Computed values

[GGA-PBEsol] IrTiSc in Pnma, orthorhombic: lowest zone-center optical phonon frequency (negative if imaginary) = 59.47 cm-1
[GGA-PBEsol] AlNiRhMn in F-43m, cubic: lowest zone-center optical phonon frequency (negative if imaginary) = 185.2 cm-1
[GGA-PBEsol] Sn2Pb3S4Se in I4mm, tetragonal: lowest zone-center optical phonon frequency (negative if imaginary) = -47.90 cm-1
[PET-OMat-S (machine-learned potential)] Al5Ag2Ni in R3m, rhombohedral: lowest zone-center optical phonon frequency (negative if imaginary) = 40.29 cm-1
[SevenNet-l3i5 (machine-learned potential)] AlGa4P4Sb in Cm, monoclinic: lowest zone-center optical phonon frequency (negative if imaginary) = 67.46 cm-1
[SevenNet-l3i5 (machine-learned potential)] CaCo2BP in I4mm: lowest zone-center optical phonon frequency (negative if imaginary) = 139.2 cm-1
[GGA-PBEsol] ZnPd2Ba6 in P-31m, trigonal: lowest zone-center optical phonon frequency (negative if imaginary) = 40.34 cm-1
[SevenNet-l3i5+D3(BJ) (machine-learned potential)] SnMgSi2O6 in R3, rhombohedral: lowest zone-center optical phonon frequency (negative if imaginary) = 144.0 cm-1
[MACE-MPA-0 (machine-learned potential)] Zr3MgN4 in I4/mmm, tetragonal: lowest zone-center optical phonon frequency (negative if imaginary) = 143.6 cm-1
[PET-OMat-S (machine-learned potential)] Ga2Co4Ca3 in C2/m, monoclinic: lowest zone-center optical phonon frequency (negative if imaginary) = 72.65 cm-1
[GGA-PBEsol] AlPt2CaSi in P4/nmm, tetragonal: lowest zone-center optical phonon frequency (negative if imaginary) = 56.85 cm-1
[GGA-PBEsol] Cr2NiB2 in Immm: lowest zone-center optical phonon frequency (negative if imaginary) = 206.7 cm-1
[SevenNet-l3i5 (machine-learned potential)] Al3V2 in P4/m, tetragonal: lowest zone-center optical phonon frequency (negative if imaginary) = 98.19 cm-1
[GGA-PBEsol] Sn7Ti10 in P-31m, trigonal: lowest zone-center optical phonon frequency (negative if imaginary) = 73.46 cm-1
[GGA-PBEsol] PdIrLa2 in P4/mmm, tetragonal: lowest zone-center optical phonon frequency (negative if imaginary) = 52.62 cm-1
[GGA-PBEsol] ZnNiPdSr in R3m, rhombohedral: lowest zone-center optical phonon frequency (negative if imaginary) = 69.91 cm-1
[GGA-PBEsol] VSiSb in P4/nmm: lowest zone-center optical phonon frequency (negative if imaginary) = 128.1 cm-1
[GGA-PBEsol] Sn2In3RhSc3 in P-62m, hexagonal: lowest zone-center optical phonon frequency (negative if imaginary) = 71.55 cm-1
[GGA-PBEsol] Au3GeSb in P-1, triclinic: lowest zone-center optical phonon frequency (negative if imaginary) = 20.13 cm-1
[rVV10] ZrPtSSe3 in Pm: lowest zone-center optical phonon frequency (negative if imaginary) = 75.20 cm-1
[r²SCAN] Al3PtY3Si2 in P-62m, hexagonal: lowest zone-center optical phonon frequency (negative if imaginary) = 105.2 cm-1
[GGA-PBEsol] La3Zn2 in I4/mmm: lowest zone-center optical phonon frequency (negative if imaginary) = 51.30 cm-1
[GGA-PBEsol] PdPt2Co in R-3m, rhombohedral: lowest zone-center optical phonon frequency (negative if imaginary) = 62.51 cm-1
[PET-OMat-S (machine-learned potential)] Mg2Sc2Ag3 in R-3m: lowest zone-center optical phonon frequency (negative if imaginary) = 61.40 cm-1